Crystal & Space group & Theory & Density [g/cm³] & Energy above competing phases [meV/atom] & Cohesive energy [eV/atom] & States at Fermi level [per eV per atom] \\
\hline
Mn2AlC & P63/mmc, no. 194 & r²SCAN & 5.47 & -6 & 4.62 & 0.33 \\